1. Mn3Ga (Fm-3m): r2SCAN+rVV10 (remark: not the ground state) E_form 0.0 eV per atom
2. SrTl (Pm-3m), constrained to the SrCd lattice: PET-OMAD-S (machine-learned potential) (remark: without LO-TO splitting) ω_max(Γ) 98 cm-1